DFT results

## Y2GeO5 (yttrium oxyorthogermanate) (No. 15)
HSE06 results
formation energy: -3.05 eV/atom

## CrMoO4 (No. 65)
r2SCAN results
formation energy: -2.25 eV/atom

## SrPbAlGeO6 (No. 216)
r2SCAN+rVV10 results
formation energy: -2.29 eV/atom

## ZnInNS (P3m1)
r2SCAN+rVV10 results
formation energy: -0.51 eV/atom

## PaCuGe (P63/mmc)
r2SCAN results
formation energy: -0.41 eV/atom

## TiMo8 (No. 139)
r2SCAN results
formation energy: -0.08 eV/atom

## MgBeNF (No. 166)
rev-vdW-DF2 results
formation energy: -2.06 eV/atom

## Lu4In2O9 (No. 165)
HSE06 results
formation energy: -2.94 eV/atom

## SrGe2O5 (No. 15)
r2SCAN results
formation energy: -2.25 eV/atom

## NaSr2Zr2TaN6 (C2/m)
HSE06 results
formation energy: -1.27 eV/atom

## Cs16Pb4Hf3O12 (No. 218)
HSE06 results
formation energy: -1.57 eV/atom

## Mg4VO5 (I4/m)
r2SCAN+U results
formation energy: -2.85 eV/atom

## Mg2SnO4 (magnesium orthostannate) (No. 65)
r2SCAN results
formation energy: -2.39 eV/atom

## GaN3 (No. 15)
HSE06 results
formation energy: 0.59 eV/atom

## Ra6PdTe3 (P-3m1)
r2SCAN+rVV10 results
formation energy: -1.24 eV/atom

## Tl2Ta3NbO11 (C2/c)
r2SCAN results
formation energy: -2.69 eV/atom